First-principles data

[r²SCAN] NdO₂PmSe (space group P3m1, trigonal): energy separation between the two highest valence bands = 0.00 eV
[r²SCAN] Ra3CaSn2O6 (space group P-3m1): energy separation between the two highest valence bands = 0.85 eV
[r²SCAN] Rb₂SeO₄ (rubidium selenate) (space group Pnma, orthorhombic): energy separation between the two highest valence bands = 0.00 eV
[r2SCAN+rVV10] C₁₀H₁₂MoO₂S₄ (space group P1̄, triclinic): energy separation between the two highest valence bands = 0.18 eV
[r2SCAN+rVV10] C₄H₁₈N₂O₉P₂ (space group P1̄, triclinic): energy separation between the two highest valence bands = 0.01 eV
[r2SCAN+rVV10] Br₆LaLiNa₂ (space group R3, rhombohedral): energy separation between the two highest valence bands = 0.01 eV
[r²SCAN] BrCuF₆Rb₂ (space group I4/mmm, tetragonal): energy separation between the two highest valence bands = 0.00 eV
[r²SCAN] Ba₂InNbO₆ (barium indium niobate) (space group P4/mmm, tetragonal): energy separation between the two highest valence bands = 0.64 eV